Computed values

DD-PBE0 on HSE06 geometries predicts that boron on the aluminum site neighboring boron on the aluminum site in AlN (charge -1, spin 1/2, about C1 symmetry, nucleus: Al with 4 N at 1.88 to 1.93 Å, 2.47 Å from the atom with the most spin) (remark: this charge is never the stable one) has an aluminum-27 nuclear quadrupole coupling eQV_zz/h of -2.09 MHz and a local spin population from Voronoi analysis of 0.069 electrons.

HSE predicts that nitrogen on the oxygen site in cubic Sc2O3 in Ia-3, cubic (total spin moment of 1 μB in the +4 charge state and 2 μB in the +3 charge state, with a metastable structure in the +3 charge state) (remark: it has rearranged away from the named sites; one charge is never the lowest (negative U); a lower electronic state was found; such energies were too low in their lab check) has a vertical photoluminescence energy for electron capture at charge +4 of 1.19 eV, a vertical photoionization energy for electron emission from charge state +3 of 3.51 eV, a vertical photoluminescence energy for hole capture at charge +3 of 2.20 eV and a vertical photoionization energy for hole emission from charge state +4 of 4.52 eV.

HSE06 on r2SCAN geometries predicts that an O atom (bonded to 4 In; 3.03 Å from the defect) at an O vacancy (charge +2; the missing O was bonded to 4 In; nearest metals In at 2.4 Å, In at 2.4 Å, In at 2.5 Å, In at 2.6 Å and Zn at 3.7 Å) in amorphous In-Zn oxide (In:Zn = 5:1) (remark: such values missed their lab check; a learned potential made the glass) has a ¹⁷O quadrupole coupling C_Q (eQV_zz/h) of 3.43 MHz.

r²SCAN gives an O atom (bonded to 1 Ga and 2 Zn; 3.73 Å from the defect) at interstitial H (charge +1; as a hydroxyl; nearest metals Zn at 2.4 Å, Ga at 2.4 Å, Zn at 2.6 Å, In at 2.7 Å and Ga at 3.3 Å) in amorphous InGaZnO_x (In/Ga/Zn molar ratio 1/1/4) (remark: not checked against measurements; a learned potential made the glass; includes a lasting rearrangement of the glass; without the cell's charged background, about 0.2 eV higher per unit of positive charge; with the core hole its sign may differ) an initial-state O 1s core-level binding energy shift relative to the O average in the defect-free film of -0.17 eV and a defect-induced initial-state shift in the O 1s binding energy of the same atom of 0.06 eV.

r2SCAN+rVV10 + harmonic transition-state theory on rescaled rev-vdW-DF2 geometries and vibrations predicts that diffusion of subsurface F toward the Al-terminated NiAl(100) surface (fluorine at 1.5 atoms per nm², moving from its lowest energy minimum at depths of 2.15 to 4.3 Å to its lowest at depths up to 2.15 Å) (remark: not checked against measurements) has a log₁₀[k(200 °C)/s⁻¹] of 11.3, a log₁₀[k(300 °C)/s⁻¹] of 11.6 and a log₁₀[k(400 °C)/s⁻¹] of 11.8.

harmonic transition-state theory on RPBE//rev-vdW-DF2 predicts that dissociation of adsorbed AlH(CH3)Cl into AlH(CH3)* and Cl* on Al-terminated Ni2Al3(10-11) (remark: an earlier saddle may be higher) has a log10 of the forward rate coefficient in s⁻¹ at 200 °C of 9.9, a log10 of the forward rate coefficient in s⁻¹ at 300 °C of 10.4, a log10 of the forward rate coefficient in s⁻¹ at 400 °C of 10.8, a log10 k_b (s⁻¹ per site, unit coverages) at 300 °C of 8.0 and a log10 of the reactive uptake coefficient per gas-surface collision at T = 300 °C of 0.0.

G0W0@ωB97X-D3(BJ)//ωB97X-D3(BJ) predicts that gaseous NiCl2(SMe2) (name: dichloro(dimethyl sulfide)nickel) (remark: not checked against measurements) has an IE of occupied level 19, numbered from the top with degenerate levels merged of 13.9 eV, an IE of occupied level 20, numbered from the top with degenerate levels merged of 14.0 eV, an IE of occupied level 21, numbered from the top with degenerate levels merged of 14.6 eV, an IE of occupied level 22, numbered from the top with degenerate levels merged of 14.8 eV, an IE of occupied level 23, numbered from the top with degenerate levels merged of 15.4 eV and an IE of occupied level 24, numbered from the top with degenerate levels merged of 15.5 eV.

HSE06-D3(BJ)//r2SCAN+rVV10 predicts that the reaction Si-H* + Ti(NMe2)4 → Si-Ti(NMe2)3* + HNMe2 (ligand exchange on a hydrogen-ended surface) on H-passivated Si(111) with a single H on every outermost Si atom (simulation box cross-sectional area: 1.15 nm2) (remark: not checked against measurements) has an adsorption energy E_ads of the reactant (negative = exothermic) of -0.69 eV and a reaction energy from separated reactants to separated products of -0.26 eV.

TASK on r2SCAN geometries predicts that AlSb:C (F-43m, N_C = 2.7×10²⁰ cm⁻³, 1.56% of Sb sites) (ordered doping with neutral centers, lattice parameters constrained to undoped r2SCAN+rVV10 values, excluding spin-orbit coupling) (remark: not checked against measurements) has a doping-induced shift of the lowest level of the split conduction band edge of -0.027 eV, a spectral weight of the lowest level of the split conduction band edge of 79 %, a ΔE_C on doping, 2nd-lowest sublevel of the split edge of 0.107 eV and a Bloch spectral weight of the next-to-lowest level of the split CB edge of 11 %.

r2SCAN ΔSCF on r2SCAN+rVV10 geometries predicts that a Si atom (bonded to 3 C and Cl) of intact adsorbed SiMe3Cl on clean (001) face of HfO2 in the monoclinic phase (0.95 nm⁻² coverage) (remark: not checked against measurements; the surface is metastable, as it has a lower form; at best metastable, as a reacted form is lower; a bond of the surface opens) has a Si 2p3/2 core-level shift with respect to Si bound to 3 C and Cl in gaseous trimethylchlorosilane of 0.59 eV, an initial-state Si 2p3/2 binding energy shift vs. Si bonded to 3 C and Cl in gas-phase SiMe3Cl of 1.58 eV and a core-hole screening contribution to the silicon 2p3/2 shift relative to Si bonded to 3 C and Cl in gaseous Me3SiCl of -0.99 eV.

HSE06 ΔSCF on r2SCAN+rVV10 geometries gives a surface In atom (bonded to 5 O, and to S of the adsorbate; 1.4 Å below the adsorbate-free surface's top heavy atom; one of 2 alike) beside the adsorbed product of the step OH* + H2S → SH* + H2O on hydroxylated bixbyite In2O3(111) substrate with 3.4 × 10¹⁴ bridging OH groups/cm² (0.56 nm⁻² coverage) (remark: its lab check passed, but had no case like this; the product may have lower forms) a binding energy offset of the indium 3d5/2 photoemission peak from the substrate's own peak of 0.20 eV.

r2SCAN+rVV10 predicts that the reaction SiH2CH3* + H* → SiH2* + CH4(g) (elimination from an adsorbed fragment; the group's CH3 leaves with the other site's H) at the two atoms of one dimer (Ge-SiH2CH3 and Ge-H) on otherwise H-covered Ge(001)-2×1 (2.56 nm² cell) (remark: not checked against measurements) has an activation energy from the start of the reaction path of 2.51 eV.